Calculated properties

regular O atom near the a-HfO2/a-InGaZn4O7 interface, 3.1 Å into the amorphous HfO2 from interface 2, total charge +1, reaction: O-H → H on another O, sought towards the channel's middle / HISS + transition-state theory with a kT/h prefactor (remark: one path at one site in one model; the products have a lower arrangement; not checked against measurements) / common logarithm of the zero-point-corrected back-reaction rate in s⁻¹ at 125 °C: 11.0 / common logarithm of the zero-point-corrected back-reaction rate in s⁻¹ at 400 °C: 12.0
amorphous InGaZnO4 generated with a cooling rate of 3 K/ps, random atom, defect-free / r²SCAN ΔSCF (remark: not checked against measurements; a learned potential made the glass) / mean Ga 2p core-level binding-energy shift over 14 sites (relative to the Ga mean in the defect-free film): -0.10 eV / lowest of 14 site-resolved gallium 2p binding-energy shifts, with the gallium mean in the defect-free film taken as zero: -0.54 eV / Ga 2p chemical shift with respect to the average Ga 2p binding energy in the defect-free film, highest of 14 sites: 0.39 eV / 1σ scatter in ΔE_B(Ga 2p) over 14 sites: 0.26 eV / mean Ga 2p core-level binding-energy shift over the 11 sites bonded to 4 O (relative to the Ga mean in the defect-free film): -0.15 eV / mean Ga 2p core-level binding-energy shift over the 3 sites bonded to 5 O (relative to the Ga mean in the defect-free film): 0.10 eV
gas-phase dissociative electron attachment e⁻ + ZnEt(OH) → Zn(OH)⁻ + C2H5 / r²SCAN-D4//ωB97X-D3(BJ) (remark: not checked against measurements) / thermochemical onset at 0 K: 1.28 eV
Ba-substituted perovskite SrTiO3 (1 Ba on Sr sites per 4 formula units), (110) film clamped to the lattice of SrRuO3, space group Pmm2 / DFT (LDA) (remark: not checked against measurements; functionals give different space groups; for one orientation of the dopants) / energy of the strained cell relative to the stress-free cell: 1.6 meV per formula unit / mean biaxial stress (negative if compressive): -1.4 GPa / ε_biaxial (positive in tension): -0.39 %
isolated S⁰–Ta⁰ atom pair, lowest electronic state found / scalar-relativistic r²SCAN / energy spacing of the two most stable electronic configurations identified at an interatomic distance of 0.35 Å: 0.18 eV / energy spacing of the two most stable electronic configurations identified at an interatomic distance of 1 Å: 0.21 eV / energy spacing of the two most stable electronic configurations identified at an interatomic distance of 1.1 Å: 0.55 eV / energy spacing of the two most stable electronic configurations identified at an interatomic distance of 1.2 Å: 0.62 eV / energy spacing of the two most stable electronic configurations identified at an interatomic distance of 1.3 Å: 0.03 eV / energy spacing of the two most stable electronic configurations identified at an interatomic distance of 1.4 Å: 0.13 eV
4H-silicon carbide, Mo at the Si position, 4H polytype, quasi-cubic (k) Si site, neutral, 2 unpaired electrons / hybrid DFT (HSE06) (remark: from a small supercell, whose images affect the defect strongly) / Mo self-force constant along the softest principal axis: 17.7 eV/Å² / middle eigenvalue of the on-site force-constant matrix of Mo: 25.1 eV/Å² / on-site IFC of Mo (stiffest axis): 25.1 eV/Å²
Si28B6P4O75 glass (a borophosphosilicate with Si, B and P in the atomic proportions 14:3:2), one N2 molecule / transition-state theory on rev-vdW-DF2 on r²SCAN+rVV10 geometries (remark: not checked against measurements; the glass is a bond-switching model; uncertain by an order of magnitude or more; a real film may be far more permeable) / log10 P (P in mol m⁻¹ s⁻¹ Pa⁻¹, dilute gas, 25 °C, median of 5 cells): -33.2 / log10 P (P in mol m⁻¹ s⁻¹ Pa⁻¹, dilute gas, 200 °C, median of 5 cells): -26.4 / log10 P (P in mol m⁻¹ s⁻¹ Pa⁻¹, dilute gas, 400 °C, median of 5 cells): -22.9 / log10 P (P in mol m⁻¹ s⁻¹ Pa⁻¹, dilute gas, 900 °C, median of 5 cells): -19.2
the aqueous equilibrium [Pd(H2O)4]²⁺ + NH2OH ⇌ [Pd(NH2OH)(H2O)3]²⁺ + H2O, ligand, in any protonation state: hydroxylamine / ωB97M-V/SMD//B3LYP-D4 with no outer waters (remark: this method missed its lab check; the method's mean absolute error on like measurements is 8.1 log units) / binding constant expressed as log10 K at 25 °C: 11.5 / standard Gibbs free energy change for the reaction at 25 °C: -65.9 kJ mol⁻¹
CH3C(a) → CH2C(a) + H(a) on IrAl(110)-Al/Ir / RPBE//rev-vdW-DF2 (remark: not checked against measurements) / reaction energy E_rxn, non-interacting separate adsorbates: 0.19 eV
the reaction SiCl* → Cl* + Si* on Si-terminated CoSi2(111) / optB88-vdW//rev-vdW-DF2 (remark: the same calculation in rev-vdW-DF2 missed its lab check) / E_a from the adsorbed reactant: 0.52 eV
freestanding (011)-oriented Hf0.5Zr0.5O2 thin film 8 cation layers thick, cut from the ferroelectric orthorhombic Pca2_1 phase, polar axis c, Hf and Zr in alternate planes, with 2 H2O taken up on each face and 1 × (H⁺ taken off on the positive face and H⁺ added on the negative face) per 37 Å² cell / r²SCAN+rVV10 (remark: not checked against measurements) / eff. coordination no., cation layer 7 from the positive-polarization side: 6.7 / eff. coordination no., cation layer 8 from the positive-polarization side: 6.2
formation of Co(s) and 4 CO(g) from Co(CO)4(g) / ωB97M-V with measured sublimation enthalpies (remark: this method missed its lab check) / enthalpy of reaction at 298 K: 0.01 eV
aqueous conversion of [Cu(OH)3(H2O)]⁻ (square planar, doublet) to [Cu(OH)3]⁻ (T-shaped, doublet), balanced by liquid water / r²SCAN-D4/SMD//B3LYP-D4 with no outer waters (remark: not checked against measurements) / standard-state Gibbs free energy change (25 °C): 3.6 kJ mol⁻¹
(2×1)-O/W(110) with 1/2 ML of O at 3-fold sites, reaction H2 → H* + H* (on the surface's metal atoms), 1.13 nm² cell / optB88-vdW//r²SCAN+rVV10 (remark: r2SCAN+rVV10 missed its lab check on barriers) / energy barrier with respect to the adsorbed state: 0.13 eV / transition-state energy referenced to the reactants at infinite separation: 0.05 eV
gaseous HfCp2Br⁺, singlet, cation of: bromobis(cyclopentadienyl)hafnium / ωB97X-D3(BJ) / zero point energy (ZPE): 4.680 eV
reaction Mo(s) + MoO2Cl2(g) → MoCl2(s) + MoO2(s) / optB88-vdW//rev-vdW-DF2 (remark: this method missed its lab check, putting depositions too far uphill) / electronic reaction energy ΔE_r: -2.70 eV / Δ_rG at 200 °C, p_i = 1 bar for every gas: -1.51 eV / Δ_rG at 300 °C, p_i = 1 bar for every gas: -1.27 eV / Δ_rG at 400 °C, p_i = 1 bar for every gas: -1.04 eV
amorphous Zr2Al2O7 with one added Al atom, Fermi level at mid-gap / DD-PBE0 on r²SCAN geometries (remark: not checked against measurements; a learned potential made the glass) / minimum-energy charge state q: 3 e
tetragonal rutile tin dioxide, N at the O position, charge +1, spin 1, about Cs symmetry, nucleus: O with 3 Sn at 2.07 to 2.08 Å, 2.73 Å from the atom with the most spin, mean of 2 alike / DD-PBE0 on HSE06 geometries (remark: this charge is never the stable one) / isotropic ¹⁷O hyperfine constant A_iso: -4.85 MHz / oxygen-17 anisotropic hyperfine constant b, defined by A∥ = a + 2b: -5.74 MHz / e²qQ/h for ¹⁷O: 5.82 MHz / spin density integrated over the atom's Voronoi cell: 0.060 electrons
BaRh2P2 (I4/mmm, #139), r2SCAN structure / hybrid DFT (HSE06) / ρ₀λ product along a (constant mean free path approximation): 13.6 ×10⁻¹⁶ Ω m² / ρλ along the c axis at constant λ: 17.7 ×10⁻¹⁶ Ω m² / ρ×λ figure of merit (constant mean free path, from the isotropic average of the conductivity tensor): 14.8 ×10⁻¹⁶ Ω m²
clean (110) surface of NiAl, surface Al atom (bonded to 6 Ni and 4 Al, and to Cl of the adsorbate; level with the adsorbate-free surface's top heavy atom) beside reacted SiHCl3 (split into Cl2HSi (on Ni) and Cl (on Al and Ni)), coverage 1.08 per nm² / r²SCAN on r²SCAN+rVV10 geometries (remark: other products may be lower) / ground-state q_Bader(Al): 1.79 e / atoms-in-molecules (AIM) charge on Al with the core vacancy present and its charge counted: 0.34 e
Zn-substituted m-phase Hf0.5Zr0.5O2 (P21/c) with a Zn cation fraction of 9.38% and a compensating O-vacancy fraction of 4.69%, stress-free, one quasi-random Zr15Hf14Zn3O61 cell / DFT (r2SCAN) (remark: not checked against measurements) / shortest axis of the pseudocubic unit cell: 5.153 angstrom / intermediate pseudocubic lattice constant: 5.164 angstrom / maximum pseudocubic lattice parameter: 5.315 angstrom
gaseous ClOF, name: fluorooxochlorine / binary-encounter-Bethe (BEB) theory on Hartree-Fock orbitals with an ωB97M-V threshold (remark: not checked against measurements) / Maxwellian-averaged ionization rate coefficient at an electron temperature of 2 eV: 5.5e-17 m³/s / Maxwellian-averaged ionization rate coefficient at an electron temperature of 3 eV: 5.1e-16 m³/s / Maxwellian-averaged ionization rate coefficient at an electron temperature of 5 eV: 3.9e-15 m³/s / Maxwellian-averaged ionization rate coefficient at an electron temperature of 10 eV: 2.5e-14 m³/s
reaction TiBr4(g) + 9/2 SiH2Cl2(g) → TiSi(s) + 3 SiHCl3(g) + 1/2 SiBr2(g) + 3/2 H2(g) + 3 HBr(g) / ωB97M(2) with measured sublimation enthalpies and rev-vdW-DF2's formation energy of the solid (remark: the same calculation in ωB97M-V missed its lab check) / enthalpy of reaction at 298 K: 2.51 eV
aqueous acid–base equilibrium [Si(H3SiO4)2(OH)2] ⇌ H⁺ + [Si(H2SiO4)(H3SiO4)(OH)2]⁻, ligand, in any protonation state: silicate / ωB97M-V/SMD//B3LYP-D4 with 12 explicit outer waters plus a DLPNO-CCSD(T) correction found without them (remark: the same calculation in ωB97M-V/SMD missed its lab check; the method's mean absolute error on like measurements is 1.9 log units) / acid ionization constant (pK_a) at 25 °C: 5.2